When Sb on N's site in wurtzite AlN in P63mc (charge +1, spin 1/2, about C3v symmetry, nucleus: N with 4 Al at 1.87 to 1.90 Å, 3.07 Å from the atom with the most spin, mean of 3 alike) is calculated with HSE06, the principal ¹⁴N hyperfine value (smallest in size) is 9.12 MHz, the principal ¹⁴N hyperfine value (middle in size) is 9.17 MHz, the principal ¹⁴N hyperfine value (largest in size) is 20.9 MHz and the core-polarization part of the isotropic ¹⁴N hyperfine coupling is -3.71 MHz.